Simulation summary

HSE gives Rb<sub>2</sub>PdGeO<sub>4</sub> (space group P4<sub>2</sub>/m, No. 84) a computed band gap of 3.21 eV. r²SCAN predicts that BiAsO<sub>4</sub> (space group C2/c, No. 15) has a ρ<sub>calc</sub> of 8.46 g/cm^3, an energy above the convex hull of competing phases of 139 meV per atom and an atomization energy per atom of 4.01 eV per atom. Measurements on BiAsO4 (phase not stated) find a density of 7.14 g/cm³. a learned potential (on structures that it relaxed and DFT didn't) predicts that BaCo<sub>2</sub>F<sub>6</sub> (space group Fm-3m, No. 225) (ion: F, by: vacancy, directions: 3) has an activation energy for fluorine migration in all three dimensions by the vacancy mechanism, from a machine-learned interatomic potential of 0.43 eV. r²SCAN gives Ag<sub>5</sub>Nb<sub>8</sub>O<sub>24</sub> (space group P1, No. 1) (remark: the magnetic order is undecided) a magnetic moment of 0.08 μ_B/atom.